Task: estimate the mBJ result for strontium nitride fluoride (Sr₂NF) in R-3m, rhombohedral.
Answer: electron effective mass m* 0.72 m₀

Task: estimate the PBEsol result for Cu₂MnSe₄Si in Fmm2, orthorhombic (remark: doubtful).
Answer: electron effective mass m* 0.28 m₀

Task: estimate the rVV10 result for BiFTe in P3m1, trigonal (remark: doubtful).
Answer: electron effective mass m* 0.17 m₀

Task: estimate the PBEsol result for GaLuN₅Sc₃ in R3m, rhombohedral (remark: doubtful: the gap is so narrow that the bands may be inverted).
Answer: electron effective mass m* 0.27 m₀

Task: estimate the rVV10 result for CaClCsS in R3m, rhombohedral.
Answer: electron effective mass m* 0.38 m₀

Q: What does PBEsol give for BeNaP in P4/nmm, tetragonal (remark: doubtful)?
A: The electron effective mass m* is 0.42 m₀.

Q: What does PBEsol give for Be₄O₃Se in P-43m, cubic?
A: The electron effective mass m* is 0.42 m₀.

Task: estimate the PBEsol result for Cd₂MgSe₄Zn in P-42m, tetragonal.
Answer: electron effective mass m* 0.10 m₀

Q: What does r2SCAN give for KRbSb₂Zn₂ in P-3m1, trigonal?
A: The electron effective mass m* is 0.08 m₀.

Task: estimate the r2SCAN result for Ca₂F₂OSe₂Zn₂ in I4/mmm, tetragonal (remark: doubtful).
Answer: electron effective mass m* 0.37 m₀

Task: estimate the AM05 result for GaN₂Y in P-4m2, tetragonal.
Answer: electron effective mass m* 0.22 m₀

Q: What does HSE06 give for Cu₃NaSSe in P3m1, trigonal?
A: The electron effective mass m* is 0.37 m₀.

Task: estimate the PBEsol result for Cd₃MgSTe₃ in Cm, monoclinic.
Answer: electron effective mass m* 0.10 m₀

Task: estimate the r²SCAN+SOC result for BrHfI₅Rb₂ in I4mm, tetragonal (remark: doubtful).
Answer: electron effective mass m* 1.18 m₀

Task: estimate the PBEsol result for Au₂BaS₄Sn in I222, orthorhombic.
Answer: electron effective mass m* 0.40 m₀

Q: What does MGGAC give for Ga2Ge2O7 in C2/m?
A: The electron effective mass m* is 0.29 m₀.

Q: What does optB88-vdW give for S₅Se₃Sn₃Ti in R3m, rhombohedral (remark: doubtful: the gap is so narrow that the bands may be inverted)?
A: The electron effective mass m* is 0.29 m₀.

Q: What does LDA give for GaN₄Sc₂Y in R3m, rhombohedral?
A: The electron effective mass m* is 0.31 m₀.

Task: estimate the r²SCAN+rVV10 result for KAgZn3S2O2 in Cm.
Answer: electron effective mass m* 0.23 m₀

Task: estimate the PBEsol result for HgMg₂S₄Zn in R3m, rhombohedral.
Answer: electron effective mass m* 0.16 m₀

Q: What does PBEsol give for LaNaTe₂ in R-3m, rhombohedral?
A: The electron effective mass m* is 0.46 m₀.

Q: What does AK13 give for BaO₄Sn₃ in P-62c, hexagonal?
A: The electron effective mass m* is 0.63 m₀.

Task: estimate the r²SCAN+D3(BJ) result for LuAlBr2Cl4 in P1 (remark: doubtful).
Answer: electron effective mass m* 1.18 m₀

Q: What does r2SCAN give for AcCs₂LaS₂Se₂ in P2/m, monoclinic?
A: The electron effective mass m* is 0.57 m₀.